Computed values

Al(C2H5)3 adsorbed on Al-terminated Al3Ta(110) precovered with 5.0 I per nm², 1.4 nm² cell / rev-vdW-DF2 (remark: an adsorbed state may be short-lived) / largest Al-C bond length inside the adsorbate 1.99 angstrom / longest C–C bond in the adsorbed species 1.54 angstrom
interstitial Mo in amorphous Al₂SiO₅, q = +2, midgap Fermi level, mean over the most stable site in each supercell / r²SCAN (remark: not checked against measurements; a learned potential made the glass) / solution energy with bulk molybdenum as the reference state 2.50 eV / solution energy relative to an isolated Mo atom -3.11 eV
carbon interstitial (C_i) in the vicinity of the SiO₂–4H-SiC(112̄0) interface, interface 2, site 0.7 Å inside 4H-SiC, bonding (1C, 3Si) at +2 and (1C, 3Si) at -2 / HSE (remark: one site in one model; includes a wider rearrangement of the stack; the defect moves or rebonds away from this site; not converged with the cell's size; its depth differs with its charge; this method missed its lab check) / effective correlation energy U_eff at charge state +1 0.80 eV / effective correlation energy U_eff at charge state 0 1.86 eV
Re_2 cluster on the clean InP(110) surface, putative global minimum, including any reaction with the surface / r²SCAN+rVV10 (remark: may include a change of the surface itself; an atom lies within the surface; it reacts with the surface, and a lower structure may well be missing) / d_min(Re-Re) in the cluster 2.79 angstrom / shortest bond length to surface P 2.18 angstrom / Σq_Bader over the cluster atoms 0.39 e / cluster-projected net spin moment, Hirshfeld scheme 0.0 μB / cluster/support interaction energy with the isolated cluster kept at its adsorbed geometry (positive for attraction) 9.95 eV
gas-phase dissociative electron attachment e⁻ + Mo(PMe3)2 → Mo(PMe3)⁻ (as loosely held pieces) + PMe3 / r²SCAN-D4//ωB97X-D3(BJ) (remark: not checked against measurements) / 0 K thermochemical threshold energy 0.64 eV
amorphous In-Ga-Zn oxide (In:Ga:Zn = 1:3:2), O atom (neighbours Ga at 1.84 Å (which has 4 O), Ga at 2.08 Å (5 O), In at 2.18 Å (6 O)), defect-free, quenched sample 6, 1 eV broadening, energy scale calibrated to ZnO's measured peak / LAK with a full core hole on r²SCAN geometries (remark: not checked against measurements; a learned potential made the glass) / X-ray absorption cross section at the single peak of the oxygen K edge 1.18 Mb
α-Al₂O₃ (R3̄c, no. 167), vacancy–yttrium defect pair (V_{O}–Y_{Al}), defect charge of 0 / r²SCAN (remark: such values missed their lab check, which had only other elements) / initial-state Al 2p BE shift vs. pristine bulk (one atom, 2.3 Å from defect center) -0.25 eV / initial-state Al 2p BE shift vs. pristine bulk (one atom, 2.4 Å from defect center) -0.04 eV / initial-state Al 2p BE shift vs. pristine bulk (one atom, 2.5 Å from defect center) -0.18 eV
GeS₂ glass, one NH3 molecule, bottleneck of one cell, d(center–nearest atom) = 2.59 Å in the unperturbed host, guest–host d_min = 2.41 Å for H···S / transition-state theory on r²SCAN+rVV10 (remark: not checked against measurements; a learned potential made the glass; may hold only below about 10^-7 Pa; one of the path's saddles is unconfirmed, so the barrier may be too low; a lower path may be missing; uncertain by an order of magnitude or more; a real film may be far more permeable) / decimal logarithm of the permeability P (mol m⁻¹ s⁻¹ Pa⁻¹) of that simulation cell in the dilute-gas limit at 25 °C -17.2
HfZrO₄ (Pc, no. 7), nitrogen–aluminum defect pair (N_{O}–Al_{Hf}), polar orthorhombic polymorph, (001) planes occupied alternately by hafnium and zirconium, net charge -1, electron spin 1/2, at the oxygen position averaging 2.11 Å from 2 Hf and 1 Zr, symmetry close to C1 / DD-PBE0 on HSE06 geometries (remark: this charge is never the stable one) / spin population summed over all Al atoms 0.00 electrons / spin population summed over all Hf atoms 0.00 electrons / spin population summed over all N atoms 0.86 electrons / spin population summed over all O atoms 0.15 electrons / spin population summed over all Zr atoms -0.01 electrons
H₃PO₄-mediated Si–O bond scission in the SiO₂ model cluster Si(OSiH₃)(OH)F-OSiH₃ in water, explicit solvation by 3 further H2O, 1 mol dm⁻³ etchant, by an associative mechanism / ωB97M-V/SMD//B3LYP-D4 (remark: this method missed its lab check; a structure keeps a stray imaginary mode) / ΔEel (separated reactants → INT1 adduct) -41.1 kJ mol⁻¹
pristine Mo(110) slab, band of the bend of CH bonded to two C and two Mo (the 3rd highest in wavenumber of 3 such; one mode per cell) at the reacting site after the step aniline → NHPh* + H* (aniline dissociates at a bond to H), 1.1 nm² surface cell / r²SCAN+rVV10 (remark: such values missed their lab check in r2SCAN+rVV10; the product may have lower forms) / harmonic normal-mode frequency 835 cm-1
atomic Cl adsorbed on Si-terminated TaSi2(10-12) precovered with 11.8 Si per nm², 1.53 nm² cell / rev-vdW-DF2 / d_min(Cl–Si), adsorbate Cl to surface Si 2.09 angstrom